Mn3NiAs (#123) by PET-OMat-S (machine-learned potential) (remark: not the ground state; without LO-TO splitting) → highest optical phonon frequency at Γ 442 1/cm
Cd4Hg4S7Se (#6) by Stillinger-Weber (force field) (remark: without LO-TO splitting) → highest optical phonon frequency at Γ 371 1/cm
Cd2AsI (#156), +3% shear strain between [0001] and [1-100] by revPBE+D3 (remark: without LO-TO splitting) → highest optical phonon frequency at Γ 217 1/cm
hexagonal Li3P (P63/mmc) by GGA-PBE (remark: without LO-TO splitting) → highest optical phonon frequency at Γ 483 1/cm